Simulation summary

Q: What does HSE06-D3//r2SCAN+rVV10 give for SO<sub>2</sub> adsorbed on the amorphous SiO<sub>2</sub> surface carrying 4.1 OH per square nanometre (coverage 0.69 per nm², reacted: 1 of its O on 1 Si, its S on 1 O, inserted into a surface bond, and in the surface 1 Si-O bond opened) (remark: the same calculation in r2SCAN+rVV10 missed its lab check; one small patch, and a learned potential made the glass; the surface is metastable, as it has a lower form; other products may be lower)?
A: The ΔE<sub>ads</sub>, reactive, from the gas phase (exothermic < 0) is -0.91 eV.

Task: estimate the RPBE-D3//r2SCAN+rVV10 result for the WCl<sub>5</sub>/Si(100) adsorption system, bare p(2×2) substrate with buckled dimers (coverage 0.85 per nm², reacted: split into WCl3 (on Si) and 2 × Cl (on Si), 2 W-Cl bonds opened) (remark: the same calculation in r2SCAN+rVV10 missed its lab check; other products may be lower).
Answer: ΔE<sub>ads</sub>, reactive, from the gas phase (exothermic < 0) -3.86 eV